Fr3Cm(PO4)2 [P-3m1] was studied in DFT-r2SCAN, where its formation enthalpy equals -2.7 eV/atom.
Within DFT-r2SCAN, La3Ni8Zn [R3m] is found to have a formation enthalpy of -0.3 eV/atom.
CsNpS3Zn [Cmcm] was studied in r²SCAN+rVV10, where its formation enthalpy equals -1.6 eV/atom.
Within r²SCAN+rVV10, Ag2Cl2I [Immm] is found to have a formation enthalpy of -0.5 eV/atom.
MoPd6Zn [P4/mmm] was studied in DFT-r2SCAN, where its formation enthalpy equals -0.2 eV/atom.
Within DFT-r2SCAN, Ca3Au8Sn3 [C2/m] is found to have a formation enthalpy of -0.6 eV/atom.
Within DFT-r2SCAN, BaNNi [Pnma] is found to have a formation enthalpy of -0.6 eV/atom.
Within DFT-r2SCAN, SrMg9Zn3 [C2/m] is found to have a formation enthalpy of -0.1 eV/atom.
Within DFT-r2SCAN, Ca3N6PuU2 [C2/m] is found to have a formation enthalpy of -1.5 eV/atom.
MoNi4Pt4 [I4/mmm] was studied in DFT-r2SCAN, where its formation enthalpy equals -0.1 eV/atom.
NaRb2Se4U [P2/m] was studied in r²SCAN+rVV10, where its formation enthalpy equals -1.4 eV/atom.
Within DFT-r2SCAN, Ag10Ge3S11 [P-1] is found to have a formation enthalpy of -0.3 eV/atom.
P2ScTa [R3m] was studied in DFT-r2SCAN, where its formation enthalpy equals -1.3 eV/atom.
Within DFT-r2SCAN, Ni3Pt7 [P-1] is found to have a formation enthalpy of -0.1 eV/atom. As measured, Pt0.7Ni0.3 (alloy, Fm-3m) has a formation enthalpy of -7.238 kJ/mol (298 K, solid solution, from solid Pt and Ni).
La5OSeSn2 [P4/mmm] was studied in r²SCAN+rVV10, where its formation enthalpy equals -1.6 eV/atom.
Within r²SCAN+rVV10, BaCdSbH [P4/nmm] is found to have a formation enthalpy of -0.7 eV/atom.
AuLa2Rh2 [Cmmm] was studied in DFT-r2SCAN, where its formation enthalpy equals -0.8 eV/atom.
C26H26Br2N4O2 [P-1] was studied in r²SCAN+rVV10, where its formation enthalpy equals -0.1 eV/atom.
HfTi2Ni2Pd2As4 [Pm] was studied in DFT-r2SCAN, where its formation enthalpy equals -0.8 eV/atom.
Within DFT-r2SCAN, Co2GePSr [I4mm] is found to have a formation enthalpy of -0.6 eV/atom.
RhSiTe3 [R-3] was studied in r²SCAN+rVV10, where its formation enthalpy equals -0.3 eV/atom.
Y3Ag4Si4 [Immm] was studied in DFT-r2SCAN, where its formation enthalpy equals -0.5 eV/atom.
C12H14N2O2S [P21] was studied in r²SCAN+rVV10, where its formation enthalpy equals -0.2 eV/atom.
Within r²SCAN+rVV10, Br5FSn3 [C2/m] is found to have a formation enthalpy of -1.0 eV/atom.
Ba5Ag2Au [C2/c] was studied in DFT-r2SCAN, where its formation enthalpy equals -0.3 eV/atom.
Within DFT-r2SCAN, Ga2In3Mg [C2/m] is found to have a formation enthalpy of 0.0 eV/atom.
Cl8K2MoTl [P2/m] was studied in r²SCAN+U+rVV10, where its formation enthalpy equals -1.4 eV/atom.
In4Pd5Sc [P4/mmm] was studied in DFT-r2SCAN, where its formation enthalpy equals -0.7 eV/atom.
Within r²SCAN+U, LaMo2O8Sr [I-4] is found to have a formation enthalpy of -2.7 eV/atom.
Al7La3Pt4 [C2/m] was studied in DFT-r2SCAN, where its formation enthalpy equals -1.0 eV/atom.
Within r²SCAN+rVV10, At2Fr [C2/m] is found to have a formation enthalpy of -1.0 eV/atom.
Within r²SCAN+rVV10, C12H18N2O2 [P2_1/c] is found to have a formation enthalpy of -0.2 eV/atom.